Formula & Space group & Method & Result \\
\hline
Ba2LaNbO6 & P21/c & DFT-r2SCAN & electron mass (along b) 0.60 m_e; electron mass (at 5° from a) 0.67 m_e; electron mass (at 5° from the normal to the ab plane) 4.2 m_e \\
La3Cu2In7 & No. 166 & DFT-r2SCAN & electrons per atom (filled shells, In 5s) 1.1; band centre from the Fermi level (filled shells, In 5s) -5.76 eV; electrons per atom (filled shells, In 5p) 2.2; band centre from the Fermi level (filled shells, In 5p) -2.90 eV \\